crystal	symmetry	system	method	remark	result
Pt5Cu4	P1	-	MS0	-	electronic density of states near the Fermi level (within about 0.4 eV) 0.808 states/eV per atom
HfZr2Pd	P4/mmm	-	r2SCAN meta-GGA	-	electronic density of states near the Fermi level (within about 0.4 eV) 0.904 states/eV per atom
TaNb6MoC4	P3m1	neutral tantalum-on-molybdenum antisite (Ta_Mo), 48-atom cell	r2SCAN meta-GGA	-	electronic density of states near the Fermi level (within about 0.4 eV) 0.391 states/eV per atom
MnCoPdAu6	Cm	-	DFT (PBEsol)	-	electronic density of states near the Fermi level (within about 0.4 eV) 0.679 states/eV per atom; spin polarization P close to the Fermi level -55.42 %; G_H 42.70 GPa; E_VRH 118.4 GPa; frequency of the highest optical mode at Γ in the computed cell 191.8 1/cm; largest local magnetic moment (spin contribution) 4.010 Bohr magnetons
Pt3Ni	P-6m2	-	r2SCAN meta-GGA	doubtful: the run may have ended in a false, metastable or unconverged electronic or spin state	electronic density of states near the Fermi level (within about 0.4 eV) 1.116 states/eV per atom; spin polarization P close to the Fermi level -42.44 %; largest local magnetic moment (spin contribution) 1.119 Bohr magnetons
Ca2Rh	Fm-3m	platinum atom occupying a rhodium lattice site (Pt_Rh), 1 in 16	HSE06 hybrid DFT	-	electronic density of states near the Fermi level (within about 0.4 eV) 0.505 states/eV per atom
Ba2MgAg7	P-4m2	-	optPBE-vdW	-	electronic density of states near the Fermi level (within about 0.4 eV) 0.392 states/eV per atom
LaPdAl2Ge	C2	-	vdW-DF-C09	-	electronic density of states near the Fermi level (within about 0.4 eV) 0.267 states/eV per atom
Ta2W5Mo	Pbam	neutral missing tungsten atom (V_W) (site 2 of 3), 32-atom cell	r2SCAN meta-GGA	-	electronic density of states near the Fermi level (within about 0.4 eV) 0.526 states/eV per atom
Ag2Sn	P-62m	zinc atom occupying a silver lattice site (Zn_Ag) (13-fold site), 1 in 18	HSE06 hybrid DFT	-	electronic density of states near the Fermi level (within about 0.4 eV) 0.271 states/eV per atom
SnGe4C	I-4m2	As substituting for Ge (next to 2 Ge and 2 Sn), 1 in 20	r²SCAN+D3(BJ)	-	electronic density of states near the Fermi level (within about 0.4 eV) 0.158 states/eV per atom
Pd3Tl2S2	R-3m	germanium atom occupying a thallium lattice site (Ge_Tl) (8-fold site), 1 in 8	HSE06 hybrid DFT	-	electronic density of states near the Fermi level (within about 0.4 eV) 0.379 states/eV per atom
cadmium oxide	Fm-3m	arsenic atom occupying a cadmium lattice site (As_Cd), 1 in 16	r²SCAN+D3(BJ)-ATM	-	electronic density of states near the Fermi level (within about 0.4 eV) 0.047 states/eV per atom
Zr4PtGa	I422	-	BEEF-vdW	-	electronic density of states near the Fermi level (within about 0.4 eV) 1.123 states/eV per atom
Pt3Al	P4/mbm	Sn substituting for Pt (site 3 of 3), 1 in 24	HSE06 hybrid DFT	-	electronic density of states near the Fermi level (within about 0.4 eV) 0.330 states/eV per atom
Ca3AuSn3Ge2	P31m	neutral missing germanium atom (V_Ge), 27-atom cell	N12	-	electronic density of states near the Fermi level (within about 0.4 eV) 0.413 states/eV per atom